Computed values

## BaLa<sub>3</sub>Al<sub>8</sub> (P3m1, #156)
PET-MAD-S 1.6 (machine-learned potential) results
Voigt–Reuss–Hill shear modulus: 31.13 GPa
VRH-averaged elastic modulus E: 77.30 GPa
elastic constant C<sub>11</sub>: 92.05 GPa
elastic constant C<sub>12</sub>: 26.90 GPa
elastic constant C<sub>13</sub>: 35.29 GPa
elastic constant C<sub>33</sub>: 71.06 GPa

## MgAg<sub>2</sub>TiS<sub>4</sub> (I-42m, #121)
SevenNet-l3i5 (machine-learned potential) results
Voigt–Reuss–Hill shear modulus: 12.51 GPa
VRH-averaged elastic modulus E: 34.83 GPa
elastic constant C<sub>11</sub>: 62.68 GPa
elastic constant C<sub>12</sub>: 47.36 GPa
elastic constant C<sub>13</sub>: 49.18 GPa
elastic constant C<sub>33</sub>: 69.17 GPa

## CoAsTe (Pmn2<sub>1</sub>, #31)
PET-OMAD-S (machine-learned potential) results
Voigt–Reuss–Hill shear modulus: 66.53 GPa
VRH-averaged elastic modulus E: 167.7 GPa
Poisson's ratio (Voigt–Reuss–Hill average): 0.260
polycrystalline longitudinal elastic wave velocity v<sub>l</sub>: 5.064 km/s
transverse elastic wave velocity in the polycrystal: 2.882 km/s
Debye characteristic temperature from elastic data: 363.5 K

## NbTa2MoB4 (Amm2)
PET-MAD-S 1.6 (machine-learned potential) results
Voigt–Reuss–Hill shear modulus: 183.2 GPa
VRH-averaged elastic modulus E: 436.9 GPa
Poisson's ratio (Voigt–Reuss–Hill average): 0.193
polycrystalline longitudinal elastic wave velocity v<sub>l</sub>: 6.560 km/s
transverse elastic wave velocity in the polycrystal: 4.048 km/s
Debye characteristic temperature from elastic data: 597.3 K

## In<sub>2</sub>GaPSb<sub>2</sub> (I-4m2, #119)
PBEsol results
Voigt–Reuss–Hill shear modulus: 26.74 GPa
VRH-averaged elastic modulus E: 68.51 GPa
elastic constant C<sub>11</sub>: 92.76 GPa
elastic constant C<sub>12</sub>: 23.44 GPa
elastic constant C<sub>13</sub>: 39.82 GPa
elastic constant C<sub>33</sub>: 77.36 GPa

## MgHf<sub>3</sub>O<sub>4</sub> (Pm-3m, #221)
MACE-MPA-0 (machine-learned potential) results
Voigt–Reuss–Hill shear modulus: 43.25 GPa
VRH-averaged elastic modulus E: 124.2 GPa
elastic constant C<sub>11</sub>: 459.4 GPa
elastic constant C<sub>12</sub>: 257.8 GPa
elastic constant C<sub>44</sub>: 22.52 GPa
Poisson's ratio (Voigt–Reuss–Hill average): 0.436

## Ga<sub>3</sub>AlBP<sub>5</sub> (R3m, #160)
PET-MAD-S 1.6+D3(BJ) (machine-learned potential) results
Voigt–Reuss–Hill shear modulus: 58.36 GPa
VRH-averaged elastic modulus E: 145.2 GPa
elastic constant C<sub>11</sub>: 172.8 GPa
elastic constant C<sub>12</sub>: 55.55 GPa
elastic constant C<sub>13</sub>: 45.10 GPa
elastic constant C<sub>33</sub>: 214.1 GPa

## CoIn2 (P4/mmm)
PET-OMat-S (machine-learned potential) results
Voigt–Reuss–Hill shear modulus: 42.81 GPa
VRH-averaged elastic modulus E: 110.6 GPa
elastic constant C<sub>11</sub>: 161.8 GPa
elastic constant C<sub>12</sub>: 35.58 GPa
elastic constant C<sub>13</sub>: 59.96 GPa
elastic constant C<sub>33</sub>: 164.6 GPa

## WPtNi (I4mm, #107)
MACE-MPA-0 (machine-learned potential) results
Voigt–Reuss–Hill shear modulus: 91.23 GPa
VRH-averaged elastic modulus E: 243.2 GPa
elastic constant C<sub>11</sub>: 408.5 GPa
elastic constant C<sub>12</sub>: 173.8 GPa
elastic constant C<sub>13</sub>: 192.9 GPa
elastic constant C<sub>33</sub>: 281.9 GPa

## MgBe<sub>3</sub>P<sub>2</sub>N<sub>6</sub> (P1, #1)
PET-OMAD-S (machine-learned potential) results
Voigt–Reuss–Hill shear modulus: 138.0 GPa
VRH-averaged elastic modulus E: 336.6 GPa
Γ-point frequency of the computational cell's topmost phonon branch: 1054 cm^-1
mixing enthalpy with respect to Cmc21 Mg<sub>2</sub>PN<sub>3</sub> and Cmc21 Be<sub>2</sub>PN<sub>3</sub>: 38.29 meV per atom
Poisson's ratio (Voigt–Reuss–Hill average): 0.219
polycrystalline longitudinal elastic wave velocity v<sub>l</sub>: 10.95 km/s

## IrRhZn<sub>4</sub>Si<sub>2</sub> (P-6m2, #187)
PET-OMAD-S (machine-learned potential) results
Voigt–Reuss–Hill shear modulus: 62.13 GPa
VRH-averaged elastic modulus E: 163.8 GPa
elastic constant C<sub>11</sub>: 269.4 GPa
elastic constant C<sub>12</sub>: 152.4 GPa
elastic constant C<sub>13</sub>: 74.57 GPa
elastic constant C<sub>33</sub>: 232.6 GPa

## VGaFe2 (P4/mmm)
SevenNet-l3i5 (machine-learned potential) results
Voigt–Reuss–Hill shear modulus: 44.58 GPa
VRH-averaged elastic modulus E: 124.1 GPa
elastic constant C<sub>11</sub>: 298.1 GPa
elastic constant C<sub>12</sub>: 103.9 GPa
elastic constant C<sub>13</sub>: 175.6 GPa
elastic constant C<sub>33</sub>: 214.4 GPa

## Cs<sub>2</sub>CoS<sub>2</sub>F (P-3m1, #164)
PET-OMAD-S (machine-learned potential) results
Voigt–Reuss–Hill shear modulus: 29.40 GPa
VRH-averaged elastic modulus E: 75.11 GPa
elastic constant C<sub>11</sub>: 102.4 GPa
elastic constant C<sub>12</sub>: 35.96 GPa
elastic constant C<sub>13</sub>: 31.64 GPa
elastic constant C<sub>33</sub>: 103.0 GPa

## ScZn<sub>2</sub>BiO<sub>6</sub> (R3, #146)
PBEsol results
Voigt–Reuss–Hill shear modulus: 63.66 GPa
VRH-averaged elastic modulus E: 168.8 GPa
elastic constant C<sub>11</sub>: 269.9 GPa
elastic constant C<sub>12</sub>: 136.9 GPa
elastic constant C<sub>13</sub>: 108.8 GPa

## In<sub>6</sub>NP<sub>5</sub> (Pmm2, #25)
PBEsol results
Voigt–Reuss–Hill shear modulus: 33.00 GPa
VRH-averaged elastic modulus E: 85.92 GPa
Poisson's ratio (Voigt–Reuss–Hill average): 0.302
Vickers hardness (empirical model): 4.983 GPa
polycrystalline longitudinal elastic wave velocity v<sub>l</sub>: 4.794 km/s
transverse elastic wave velocity in the polycrystal: 2.554 km/s

## Hf<sub>2</sub>GaB<sub>6</sub> (P6/mmm, #191)
MACE-MPA-0 (machine-learned potential) results
Voigt–Reuss–Hill shear modulus: 134.2 GPa
VRH-averaged elastic modulus E: 332.4 GPa
elastic constant C<sub>11</sub>: 430.0 GPa
elastic constant C<sub>12</sub>: 116.6 GPa
elastic constant C<sub>13</sub>: 117.5 GPa
elastic constant C<sub>33</sub>: 352.2 GPa

## Li<sub>2</sub>ZnBrCl<sub>3</sub> (Cm, #8)
SG4 results
Voigt–Reuss–Hill shear modulus: 6.47 GPa
VRH-averaged elastic modulus E: 16.92 GPa
Γ-point frequency of the computational cell's topmost phonon branch: 351.7 cm^-1
mixing enthalpy with respect to P-42m Li<sub>2</sub>ZnBr<sub>4</sub> and P-42m Li<sub>2</sub>ZnCl<sub>4</sub>: 1.221 meV per atom
Poisson's ratio (Voigt–Reuss–Hill average): 0.307
polycrystalline longitudinal elastic wave velocity v<sub>l</sub>: 2.981 km/s

## TiNbAl<sub>2</sub> (P4/mmm, #123)
PET-OMAD-S (machine-learned potential) results
Voigt–Reuss–Hill shear modulus: 62.38 GPa
VRH-averaged elastic modulus E: 159.2 GPa
elastic constant C<sub>11</sub>: 150.8 GPa
elastic constant C<sub>12</sub>: 114.7 GPa
elastic constant C<sub>13</sub>: 84.14 GPa
elastic constant C<sub>33</sub>: 198.9 GPa

## CaCdF<sub>4</sub> (I4<sub>1</sub>/amd, #141)
WC results
Voigt–Reuss–Hill shear modulus: 32.41 GPa
VRH-averaged elastic modulus E: 87.70 GPa
Poisson's ratio (Voigt–Reuss–Hill average): 0.353
polycrystalline longitudinal elastic wave velocity v<sub>l</sub>: 5.420 km/s
transverse elastic wave velocity in the polycrystal: 2.584 km/s

## ordered Zn<sub>0.25</sub>Hg<sub>0.75</sub>Se<sub>0.25</sub>Te<sub>0.75</sub> (R3m, #160)
PBEsol results
Voigt–Reuss–Hill shear modulus: 15.43 GPa
VRH-averaged elastic modulus E: 41.59 GPa
elastic constant C<sub>11</sub>: 71.44 GPa
elastic constant C<sub>12</sub>: 35.89 GPa
elastic constant C<sub>13</sub>: 29.62 GPa
elastic constant C<sub>33</sub>: 75.53 GPa

## GaAl<sub>2</sub>PBi<sub>2</sub> (Imm2, #44)
PBEsol results
Voigt–Reuss–Hill shear modulus: 27.82 GPa
VRH-averaged elastic modulus E: 70.82 GPa
Poisson's ratio (Voigt–Reuss–Hill average): 0.273
polycrystalline longitudinal elastic wave velocity v<sub>l</sub>: 3.929 km/s
transverse elastic wave velocity in the polycrystal: 2.196 km/s
Debye characteristic temperature from elastic data: 241.2 K

## AgPSnS4 (Imma)
PBEsol results
Voigt–Reuss–Hill shear modulus: 20.29 GPa
VRH-averaged elastic modulus E: 55.59 GPa
Poisson's ratio (Voigt–Reuss–Hill average): 0.370
polycrystalline longitudinal elastic wave velocity v<sub>l</sub>: 4.700 km/s
transverse elastic wave velocity in the polycrystal: 2.134 km/s
Debye characteristic temperature from elastic data: 261.6 K

## ordered AlP<sub>0.8</sub>As<sub>0.2</sub> (Imm2, #44)
PET-MAD-S 1.6 (machine-learned potential) results
Voigt–Reuss–Hill shear modulus: 46.08 GPa
VRH-averaged elastic modulus E: 115.3 GPa
Poisson's ratio (Voigt–Reuss–Hill average): 0.251
Vickers hardness (empirical model): 6.959 GPa
polycrystalline longitudinal elastic wave velocity v<sub>l</sub>: 7.239 km/s
transverse elastic wave velocity in the polycrystal: 4.177 km/s

## KGaH<sub>2</sub> (Cmcm, #63)
PBEsol0 results
Voigt–Reuss–Hill shear modulus: 13.01 GPa
VRH-averaged elastic modulus E: 32.51 GPa
Poisson's ratio (Voigt–Reuss–Hill average): 0.250
polycrystalline longitudinal elastic wave velocity v<sub>l</sub>: 3.867 km/s
transverse elastic wave velocity in the polycrystal: 2.233 km/s
Debye characteristic temperature from elastic data: 283.5 K